compound, symmetry, case, method, remark, result
diamond-cubic germanium, "Fd-3m, no. 227", "hydrogen interstitial defect next to bismuth at a substitutional site, at the measured lattice, charge 0, C3v symmetry, local vibrational mode: the 2nd highest of 2, a bend or wag of H across its bond to Ge, 2-fold degenerate", DFT-PBEsol, the cell may be too small, harmonic wavenumber for a supercell of 64 lattice sites with single-k-point sampling 689 cm-1
"ZB ZnS(110) at a coverage of 1 H2S per top-layer Zn (2/3 as H2S*, 1/3 as SH* + H*)", -, "band of the bend of SH bonded to three Zn (the lower in wavenumber of 2 such; one mode per cell) at the reacting site after the step S-H* + HfCl4 → S-HfCl3* + HCl, in-plane cell area of 1.2 nm²", DFT-PBEsol, "the product may have lower forms; less sure, as it couples to atoms that were held", harmonic wavenumber 606 cm-1